triclinic CuSeO4·H2O (space group P-1, no. 2)
functional: r2SCAN shifted to the HSE06 gap
refractive index in the long-wavelength limit: 1.73
ion-clamped dielectric constant: 2.98
n(589 nm): 1.75
birefringence Δn at long wavelengths: 0.107
birefringence at a wavelength of 589 nm: 0.117
constringence: 41
lab value: refractive index 1.708 (at 589 nm, least principal value)

TmN (space group Fm-3m)
functional: r2SCAN shifted to the HSE06 gap
remark: 4f levels left out
refractive index in the long-wavelength limit: 2.88
ion-clamped dielectric constant: 8.28
n(589 nm): 3.09
direct absorption edge (α = 1 μm⁻¹): 1.56 eV
computed absorption edge offset above Eg: 0.56 eV
direct absorption edge (α = 10 μm⁻¹): 1.69 eV

RbNd2CuSeS3 (space group Cmcm)
functional: r2SCAN+rVV10 shifted to the HSE06 gap
refractive index in the long-wavelength limit: 2.44
ion-clamped dielectric constant: 5.94
n(589 nm): 2.62
birefringence Δn at long wavelengths: 0.168
birefringence at a wavelength of 589 nm: 0.259
direct absorption edge (α = 1 μm⁻¹): 1.95 eV

monoclinic K2SnAsH (space group P2_1/m, no. 11)
functional: r2SCAN+rVV10 shifted to the HSE06 gap
refractive index in the long-wavelength limit: 2.51
ion-clamped dielectric constant: 6.31
n(589 nm): 2.91
birefringence Δn at long wavelengths: 0.581
birefringence at a wavelength of 589 nm: 1.113
direct absorption edge (α = 1 μm⁻¹): 1.28 eV

hexagonal Ca3AlN3 (space group P6_3/m, no. 176)
functional: r2SCAN shifted to the HSE06 gap
refractive index in the long-wavelength limit: 2.31
ion-clamped dielectric constant: 5.33
n(589 nm): 2.59
birefringence Δn at long wavelengths: 0.166
birefringence at a wavelength of 589 nm: 0.341
direct absorption edge (α = 1 μm⁻¹): 2.19 eV

K2CaSnS4 (space group I-42m)
functional: r2SCAN+rVV10 shifted to the HSE06 gap
refractive index in the long-wavelength limit: 2.12
ion-clamped dielectric constant: 4.50
n(589 nm): 2.21
birefringence Δn at long wavelengths: 0.080
birefringence at a wavelength of 589 nm: 0.090
constringence: 16

cubic Cs2CaSnCl6 (space group Fm-3m, no. 225)
functional: r2SCAN+rVV10 shifted to the HSE06 gap
refractive index in the long-wavelength limit: 1.79
ion-clamped dielectric constant: 3.20
n(589 nm): 1.83
constringence: 24
direct absorption edge (α = 1 μm⁻¹): 4.46 eV
computed absorption edge offset above Eg: 0.00 eV

triclinic Bi2CrPaO6 (space group P1, no. 1)
functional: r2SCAN+U shifted to the HSE06 gap
refractive index in the long-wavelength limit: 2.37
ion-clamped dielectric constant: 5.62
n(589 nm): 2.62
birefringence Δn at long wavelengths: 0.299
birefringence at a wavelength of 589 nm: 0.547
direct absorption edge (α = 1 μm⁻¹): 2.25 eV